TaNbCN (space group Pmm2), neutral N vacancy, 32-atom cell, from the pure elements; DFT (PBEsol); formation energy 3.7 eV
ordered Zr₀.₅Ti₀.₅Si₂ (space group F222, no. 22), neutral point defect V_Zr, 36-atom cell, from the pure elements; optB88-vdW (remark: doubtful: it includes the strain energy of another functional's geometry); formation energy 3.5 eV
ordered Mo₀.₂₅W₀.₇₅S₂ (space group Imm2, no. 44), neutral point defect V_W (site 1 of 2), 24-atom cell, from the pure elements; MACE-MPA-0+D3(BJ) (machine-learned potential); formation energy 5.2 eV
CsRbKCrF6 (space group F-43m), neutral Rb vacancy, 40-atom cell, from the pure elements; r2SCAN meta-GGA; formation energy 4.5 eV
rhombohedral MoS₂, neutral point defect V_S (site 2 of 2), under +1.5% of biaxial strain in the (0001) plane, 36-atom cell, Mo-rich; PW91 (remark: doubtful: it includes the strain energy of another functional's geometry); formation energy 1.3 eV
Ce (space group Fm-3m, no. 225), neutral point defect V_Ce, 27-atom cell, from the pure elements; DFT (PBEsol); formation energy 1.5 eV
rhombohedral Al4C3 (space group R-3m), neutral C-on-Al antisite (4-fold site), under -1.5% of biaxial strain in the (0001) plane, 28-atom cell, C-rich; SevenNet-l3i5 (machine-learned potential); formation energy 4.2 eV
HfPRu (space group P31m, no. 157), neutral point defect Oᵢ, 27-atom cell, from the pure elements; SevenNet-l3i5 (machine-learned potential); formation energy -0.7 eV
Co₂Si₂Zr (space group I4/mmm, no. 139), neutral point defect V_Co, 25-atom cell, from the pure elements; MACE-MPA-0 (machine-learned potential); formation energy 1.7 eV
C₆Y (space group P6₃/mmc, no. 194), neutral point defect Cᵢ, 42-atom cell, C-rich; vdW-DF (remark: doubtful: it includes the strain energy of another functional's geometry); formation energy 2.0 eV
ordered Hf₀.₅Zr₀.₅O₂ (space group P-4m2, no. 115), neutral point defect V_Hf, 24-atom cell, from the pure elements; DFT (PBE) (remark: doubtful: it includes the strain energy of another functional's geometry); formation energy 16.1 eV
Al₂Ge₂La (space group P-3m1, no. 164), neutral point defect Geᵢ, under -1.5% of biaxial strain in the (0001) plane, 45-atom cell, from the pure elements; PET-OMat-S (machine-learned potential); formation energy 1.9 eV
ordered Cd₀.₅Hg₀.₅S₀.₅Te₀.₅ (space group P3m1, no. 156), neutral point defect V_Cd, under +0.8% of biaxial strain in the (0001) plane (on the ordered crystal's own axes), 36-atom cell, from the pure elements; DFT (PBE) (remark: doubtful: it includes the strain energy of another functional's geometry); formation energy 1.7 eV
ordered Ge₀.₀₆₂₅Si₀.₉₃₇₅ (space group Amm2, no. 38), neutral point defect V_Si (site 3 of 8), 32-atom cell, Ge-rich; PET-OMat-S (machine-learned potential); formation energy 3.3 eV
Zn2Sn3O8 (space group P63mc), neutral Zn vacancy (4-fold site), 26-atom cell, from the pure elements; MACE-MPA-0+D3(BJ) (machine-learned potential); formation energy 5.4 eV
Ge₂SbScTe₅ (space group P3m1, no. 156), neutral point defect Sb_Ge (site 2 of 2), 36-atom cell, from the pure elements; DFT-LDA (remark: doubtful); formation energy 0.6 eV
Sn2S3Se (space group P3m1), neutral Se-on-Sn antisite (next to 3 S and 3 Se), 24-atom cell, from the pure elements; DFT-LDA (remark: doubtful: it includes the strain energy of another functional's geometry); formation energy 1.7 eV
PdPt₃Si₂ (space group Amm2, no. 38), neutral point defect Si_Pd (site 1 of 2), 36-atom cell, from the pure elements; DFT (PBEsol); formation energy 2.1 eV
GeSb2SeTe3, neutral Te vacancy (next to 3 Ge and 3 Sb) in a sheet, 28-atom cell, from the pure elements; MACE-MPA-0 (machine-learned potential); formation energy 1.3 eV
MgO, neutral point defect Oᵢ, 54-atom cell, Mg-rich; DFT-LDA (remark: doubtful: it includes the strain energy of another functional's geometry); formation energy 7.9 eV
GeS₂ (space group P4₂/nmc, no. 137), neutral point defect V_Ge, 24-atom cell, S-rich; PBE+D3(BJ); formation energy 1.7 eV
InN₄Sc₂Y (space group C2/m, no. 12), neutral point defect V_N (next to 2 In, 3 Sc and 1 Y), 32-atom cell, from the pure elements; optB88-vdW (remark: doubtful: it includes the strain energy of another functional's geometry); formation energy 3.1 eV
δ-HfN, neutral point defect V_Hf, 32-atom cell, Hf-rich; MACE-MPA-0 (machine-learned potential); formation energy 1.9 eV
rock salt CV, neutral point defect Oᵢ, 32-atom cell, C-rich; DFT (PBEsol); formation energy 2.6 eV